According to DFT (PBEsol), monoclinic YBS₃ (C2/m, No. 12) has a bulk modulus K of 80 GPa.
At the DFT (PBEsol) level, LiSr2NTe (P4/mmm) shows a bulk modulus K of 50 GPa.
At the PET-OMat-S (machine-learned potential) level, monoclinic TaNb₂CN₂ (Cm, No. 8) shows a bulk modulus K of 303 GPa.
At the PET-MAD-S 1.6 (machine-learned potential) level, BaW2S6 (C2/m) shows a bulk modulus K of 54 GPa.
At the DFT (PBEsol) level, tetragonal CaCuRuSi₂ (I4̄m2, No. 119) shows a bulk modulus K of 119 GPa.
According to DFT (PBEsol), orthorhombic CuGaSTe (I2₁2₁2₁, No. 24) has a bulk modulus K of 68 GPa.
At the PET-MAD-S 1.6 (machine-learned potential) level, rhombohedral CsScO₂ (R3̄m, No. 166) shows a bulk modulus K of 98 GPa.
According to DFT (PBEsol), trigonal Pt₉CdIn₂ (P3̄m1, No. 164) has a bulk modulus K of 228 GPa.